Computed values

[r2SCAN+D3(BJ)-ATM] GaBAs2 (space group I-42d), neutral Ga interstitial, 64-atom cell, from the pure elements (remark: doubtful): E_f = 5.0 eV
[HSE] Ag5F3Br2 (space group C2/m, #12), neutral interstitial Ag (Ag_{i}), vs. pure elements, 30 atoms/cell (remark: doubtful: it includes the strain energy of another functional's geometry): E_f = 1.8 eV
[rMS-RPBEl] zirconium tungsten molybdenum carbide (Zr2WMoC4) (space group P2/m, #10), neutral Mo vacancy defect (Vac_{Mo}), vs. pure elements, 32 atoms/cell (remark: doubtful: it includes the strain energy of another functional's geometry): E_f = 4.3 eV
[HSE] intermetallic Co3Ga2Al (space group P4/mmm, #123), neutral Al vacancy defect (Vac_{Al}), vs. pure elements, 24 atoms/cell (remark: doubtful: it includes the strain energy of another functional's geometry): E_f = 3.3 eV
[r²SCAN] intermetallic Rh3Sn7 (space group Im-3m, #229), neutral Sn vacancy defect (Vac_{Sn}) (7-fold site), Sn-rich case, periodic cell with 40 atoms (remark: doubtful): E_f = 0.4 eV
[r2SCAN+rVV10] copper indium tungsten oxide (CuInW2O8) (space group P2, #3), neutral O vacancy defect (Vac_{O}) (site 2 of 4), vs. pure elements, 24 atoms/cell: E_f = 5.2 eV
[r2SCAN+rVV10] lanthanum zirconium oxide (La6ZrO12) (space group R-3, #148), neutral Zr on the La site (Zr_{La}), vs. pure elements, 38 atoms/cell: E_f = -2.4 eV
[TM] CaPtGe (space group P31m), neutral Pt interstitial, 27-atom cell, from the pure elements (remark: doubtful: it includes the strain energy of another functional's geometry): E_f = 1.0 eV
[SCAN] MgYGaS4 (space group Imma), neutral S vacancy (next to 1 Ga, 1 Mg and 2 Y), 28-atom cell, from the pure elements (remark: doubtful: it includes the strain energy of another functional's geometry): E_f = 3.3 eV
[r²SCAN] Zn5S2SeTe2 (space group I-4m2, #119), neutral S vacancy defect (Vac_{S}), vs. pure elements, 30 atoms/cell: E_f = 3.7 eV
[GGA-PBEsol] Pd2Au3Cu (space group C2/m), neutral Au-on-Pd antisite (site 3 of 3), 36-atom cell, from the pure elements: E_f = 0.1 eV
[PET-OMAD-S (machine-learned potential)] HfZnGa2 (space group P4/mmm), neutral Ga vacancy, 32-atom cell, from the pure elements: E_f = 1.1 eV
[GGA-PBEsol] AgIn4SbSe8 (space group R3m, #160), neutral Se vacancy defect (Vac_{Se}) (next to 1 Ag and 3 In), vs. pure elements, 28 atoms/cell: E_f = 2.2 eV
[SevenNet-l3i5 (machine-learned potential)] yttrium zinc silicide (Y3Zn2Si4) (space group C2/m, #12), neutral interstitial Y (Y_{i}), vs. pure elements, 27 atoms/cell: E_f = 2.2 eV
[GGA-PBEsol] CuIn4AlO8 (space group F-43m), neutral In vacancy, 28-atom cell, from the pure elements: E_f = 3.3 eV
[vdW-DF3-opt2] Si11C (space group P-4m2), neutral C vacancy, 48-atom cell, Si-rich (remark: doubtful: it includes the strain energy of another functional's geometry): E_f = 2.0 eV
[PET-OMat-S (machine-learned potential)] tantalum tungsten molybdenum nitride (TaWMo2N4) (space group C2, #5), neutral C at an interstitial site (C_{i}), vs. pure elements, 24 atoms/cell: E_f = 3.4 eV
[GGA-PBEsol] KSb2Se4 (space group P-1, #2), neutral Sb vacancy defect (Vac_{Sb}) (3-fold site), vs. pure elements, 28 atoms/cell: E_f = 2.0 eV
[HSE] AuSbS2 (space group P-1), neutral Sb-on-S antisite (2-fold site), 32-atom cell, from the pure elements (remark: doubtful: it includes the strain energy of another functional's geometry): E_f = 1.9 eV
[DFT-LDA] intermetallic Ca2MgNi2 (space group P4/mbm, #127), neutral Mg vacancy defect (Vac_{Mg}), vs. pure elements, 30 atoms/cell (remark: doubtful: it includes the strain energy of another functional's geometry): E_f = 1.7 eV
[HSE] intermetallic MgCu2Zn10 (space group P-1, #2), neutral Cu vacancy defect (Vac_{Cu}), vs. pure elements, 26 atoms/cell (remark: doubtful: it includes the strain energy of another functional's geometry): E_f = 0.6 eV
[PBEsol+D3(BJ)] MgCd2Se3 (space group Cm), neutral Se vacancy (site 6 of 6), 24-atom cell, from the pure elements (remark: doubtful: it includes the strain energy of another functional's geometry): E_f = 3.3 eV
[GGA-PBEsol] Mg5P8 (space group C2/m), neutral P vacancy (site 3 of 3), 26-atom cell, P-rich: E_f = 1.4 eV
[GGA-PBEsol] V3Mo5N8 (space group P2/m), neutral V-on-Mo antisite (site 1 of 4), 32-atom cell, from the pure elements: E_f = -1.5 eV
[r2SCAN+rVV10] intermetallic RuCo2PtAl4 (space group R-3m, #166), neutral Al on the Pt site (Al_{Pt}), vs. pure elements, 32 atoms/cell: E_f = 2.4 eV
[PET-OMat-S (machine-learned potential)] lead cadmium tin sulfide (Pb2CdSn3S6) (space group P-1, #2), neutral interstitial Sn (Sn_{i}), vs. pure elements, 36 atoms/cell: E_f = 2.2 eV
[PET-OMat-S (machine-learned potential)] intermetallic V3Mo3Sn2 (space group R32, #155), neutral Mo vacancy defect (Va_{Mo}), vs. pure elements, 32 atoms/cell: E_f = 2.1 eV
[OFR2] intermetallic Nb2MoRu (space group Fm-3m, #225), neutral Ru vacancy defect (Vac_{Ru}), vs. pure elements, 32 atoms/cell (remark: doubtful: it includes the strain energy of another functional's geometry): E_f = 3.1 eV
[MACE-MPA-0 (machine-learned potential)] Ir2CuZn5 (space group I4/mmm), neutral Cu-on-Zn antisite (next to 4 Ir and 8 Zn), 32-atom cell, from the pure elements: E_f = 0.0 eV
[GGA-PBEsol] Y2Ni4CuP3 (space group P-4m2), neutral Y vacancy, 40-atom cell, from the pure elements: E_f = 4.6 eV
[r²SCAN] WMo9Ge4Si2 (space group P1), neutral Mo vacancy (site 5 of 8), 32-atom cell, from the pure elements: E_f = 1.4 eV
[DFT-LDA] intermetallic Ca5InGa2 (space group Fmmm, #69), neutral Ca on the Ga site (Ca_{Ga}), vs. pure elements, 32 atoms/cell (remark: doubtful: it includes the strain energy of another functional's geometry): E_f = 1.6 eV